DFT results

| crystal | space group | system | functional | remark | result |
|---|---|---|---|---|---|
| F2 O10 Sb1 Sr4 Ta1 Zn2 | Cm, monoclinic | (110) slab | DFT (r2SCAN) | - | specific surface energy 1.0 J/m^2 |
| Ca1 Pt2 Sr3 | C2/m, monoclinic | (10-1) slab | DFT (r2SCAN) | - | DFT-r2SCAN adsorption energy of atomic carbon 3.37 eV; E_ads of CH3 (r2SCAN) 0.44 eV; atomic carbon adsorption energy minus CH3 adsorption energy from the r²SCAN meta-GGA 2.92 eV |
| Al2 Cu1 Ni1 Ta2 | C2/m, monoclinic | - | DFT (r2SCAN) | - | mass density 10.58 g cm⁻³; signed distance to the hull of all other phases (positive above) 17 meV per atom; cohesive energy 5.67 eV/atom; Fermi-level density of states 0.64 per eV per atom |
| Cu1 Pb4 Pd3 Zr4 | P-43m, cubic | - | DFT (r2SCAN) | - | E_f -0.5 eV/atom |
| Ca3 Cs1 Pt1 | P21/c, monoclinic | (100) slab | DFT (r2SCAN) | - | specific surface energy 0.1 J/m^2 |
| Cs3Pt4Sn2 | Fmm2 | - | r²SCAN+rVV10 | - | E_f -0.3 eV/atom |
| zirconium(IV) nitride | P63/m, hexagonal | - | DFT (r2SCAN) | - | E_f -1.7 eV/atom |
| Be2 Co1 Cu1 | P4/mmm, tetragonal | H interstitial | DFT (r2SCAN) | in a cell of 16 atoms | interstitial hydrogen binding energy -0.42 eV; effective volume of one added hydrogen atom 4.1 Å^3 |
| Al1 Ge1 Si4 Ti3 | I41/amd, tetragonal | (118) slab | DFT (r2SCAN) | - | work function Φ 4.3 eV |
| C4 Cr1 Mo3 | P-6m2, hexagonal | - | DFT (r2SCAN) | - | magnetic moment per atom 0.0 μB per atom |
| Pd5Se4 | P21/c | - | DFT (r2SCAN) | - | magnetic moment per atom 0.0 μB per atom |
| F1 Ge24 O71 Si11 Tl1 | P1, triclinic | - | DFT (r2SCAN) | - | magnetic moment per atom 0.0 μB per atom |
| LaPbGe | Cmcm | - | DFT (r2SCAN) | - | atomic volume 29 Å3/atom |
| B5 Ir4 | P63/mmc, hexagonal | - | DFT (r2SCAN) | - | magnetic moment per atom 0.0 μB per atom |
| Ca1 Ni1 Si2 | Cmcm, orthorhombic | - | r²SCAN+rVV10 | - | average vacancy-set energy 1.70 eV |
| Ga5 N1 O6 | C2/m, monoclinic | - | hybrid DFT (HSE06) | - | calculated smallest direct band-gap energy E_g,dir 3.70 eV |